Computed values

## Hf2Ta2C3 (space group R3m, rhombohedral)
HSE results
remark: doubtful: it includes the strain energy of another functional's geometry
formation energy: -0.80 eV/atom

## Au12ZnCu3 (space group Im-3m, cubic)
PET-OMat-S (machine-learned potential) results
formation energy: -0.06 eV/atom

## BaO4 (space group C2/c)
vdW-DF-cx results
remark: doubtful: it includes the strain energy of another functional's geometry
formation energy: -1.25 eV/atom

## ZrTiPd (space group P4/mmm)
r2SCAN+D3(BJ)-ATM results
formation energy: -0.46 eV/atom